formula  space group  system  theory  remark  result
Pd2Si  P-62m  randomly placed Pd vacancies, 5.8 per 100 lattice sites, or 9% of the Pd sites, atoms at rest, averaged over directions  LDA + Kubo-Greenwood on PBEsol geometries  not checked against measurements; the extrapolation to zero broadening is over 20% unsure; part may come from the host's own distortion; a cell changed shape, which a film might not allow  residual (zero-temperature) resistivity 42.1 μΩ-cm; residual electrical resistivity normalized by defect concentration 7.2 μΩ cm per % of sites
IrSi  Pnma  vacancies created by randomly removing Ir atoms, 6.0 per 100 lattice sites, or 12% of the Ir sites, atoms at rest, averaged over directions  PBEsol + Kubo-Greenwood  not checked against measurements; over 15% unsure, as the sampled cells differ; the true value may be far higher, owing to localization; part may come from the host's own distortion  residual (zero-temperature) resistivity 283 μΩ-cm; residual electrical resistivity normalized by defect concentration 47 μΩ cm per % of sites
Hf2Si  I4/mcm  randomly placed Hf atoms on Si sites, 6.2 per 100 lattice sites, or 19% of the Si sites, atoms at rest, averaged over directions  LDA + Kubo-Greenwood on PBEsol geometries  not checked against measurements  residual (zero-temperature) resistivity 182 μΩ-cm; residual electrical resistivity normalized by defect concentration 29 μΩ cm per % of sites
Ta₄₈Si₁₂N₄₀ in amorphous form  -  melt-quenched, atoms at rest  PBEsol + Kubo-Greenwood  the same calculation in r2SCAN missed its lab check on glasses; a learned potential made the glass  ρ(T → 0) 257 μΩ-cm